Computed values

Crystal, Symmetry, System, Method, Remark, Result
monoclinic O2Zr, No. 14, "C incorporated on the O sublattice complexed with an O vacancy defect, charge +1, spin 1/2, on the O site with 4 Zr at a mean 2.21 Å and the O site with 3 Zr at a mean 2.09 Å, about C1 symmetry, nucleus: Zr with 5 O at 2.05 to 2.18 Å and 1 C at 2.18 Å, 2.18 Å from the atom with the most spin", PBEsol on HSE06 geometries, this charge is never the stable one, C_Q(⁹¹Zr) -40.8 MHz; net unpaired spin inside the atomic Voronoi polyhedron 0.029 electrons
HfO4Zr, No. 7, "F incorporated on the O sublattice, polar orthorhombic phase, Hf and Zr in alternate (001) planes, charge 0, spin 1/2, on the O site with 1 Hf and 2 Zr at a mean 2.11 Å, about C1 symmetry, nucleus: Zr with 6 O at 2.11 to 2.39 Å and 1 F at 2.20 Å, with the most spin", r2SCAN on HSE06 geometries, not checked against measurements, C_Q(⁹¹Zr) 23.6 MHz